First-principles data

LAK with a full core hole on r²SCAN geometries predicts that an O atom (of a hydroxyl; neighbours Ga at 1.86 Å (which has 4 O), Zn at 1.97 Å (4 O); H at 0.986 Å; 0.99 Å from the defect) at interstitial H (charge +1; as a hydroxyl; nearest metals Ga at 2.4 Å, Zn at 2.4 Å, Ga at 2.7 Å, Ga at 2.7 Å and Zn at 2.9 Å) in amorphous oxide of Ga and Zn in the atomic ratio 1:1 (1 eV broadening, energies calibrated against the measured ZnO peak) (remark: not checked against measurements; a learned potential made the glass; includes a lasting rearrangement of the glass) has an oxygen K-edge photoabsorption cross section at peak 1 of 2 of 1.42 Mb and an absolute height of the 2nd of 2 peaks in the oxygen K-edge absorption spectrum of 0.45 Mb.
r²SCAN with a full core hole gives the mean spectrum of 8 random O atoms in amorphous In-Ga-Zn oxide (In:Ga:Zn = 1:4:1) (defect-free, quenched sample 4, 1 eV broadening, energy scale calibrated to ZnO's measured peak) (remark: not checked against measurements; a learned potential made the glass) an oxygen K-edge photoabsorption cross section at peak 1 of 2 of 1.01 Mb and an absolute height of the 2nd of 2 peaks in the oxygen K-edge absorption spectrum of 0.82 Mb.
r²SCAN with half a core hole gives the mean spectrum of 8 random O atoms in amorphous indium gallium zinc oxide with an atomic ratio of In:Ga:Zn = 1:3:2 (sample 6, generated by quenching, no defect introduced, smeared by 1 eV, energy axis anchored to the peak position measured for ZnO) (remark: not checked against measurements; a learned potential made the glass) an absorption cross-section at the only O K-edge peak of 1.14 Mb.
r²SCAN with half a core hole predicts that an O atom (neighbours Ga at 1.86 Å (which has 4 O), Ga at 1.93 Å (4 O), Ga at 2.14 Å (5 O), Zn at 2.24 Å (6 O)) in amorphous indium gallium zinc oxide with an atomic ratio of In:Ga:Zn = 1:2:1 (sample 7, generated by quenching, no defect introduced, smeared by 1 eV, energy axis anchored to the peak position measured for ZnO) (remark: not checked against measurements; a learned potential made the glass) has an oxygen K-edge photoabsorption cross section at peak 1 of 3 of 1.42 Mb, an absolute height of the 2nd of 3 peaks in the oxygen K-edge absorption spectrum of 1.06 Mb and a σ_abs at the 3rd of 3 O K-edge peaks of 1.05 Mb.